Calculated properties

Q: What does DD-r2SCAN give for the complex formed by an O monovacancy and In incorporated on the Hf sublattice in baddeleyite-type hafnium dioxide (O site, CN = 3 (Hf), d_avg = 2.08 Å, M = 1 μB (q = +2), 0 μB (q = +1))?
A: The total mass-weighted distortion ΔQ (+2/+1) is 3.33 amu^½ Å and the ΔR_max between charge states +2 and +1 is 0.24 Å.

Q: What does DD-r2SCAN give for Mg on Si's site next to Sn on Si's site in α-quartz SiO2 (space group P3221) (net spin 1 μB at charge +1 and 0 μB at charge 0) (remark: it has rearranged away from the named sites; the same atoms are lower as another defect)?
A: The total mass-weighted distortion ΔQ (+1/0) is 4.52 amu^½ Å and the ΔR_max between charge states +1 and 0 is 0.55 Å.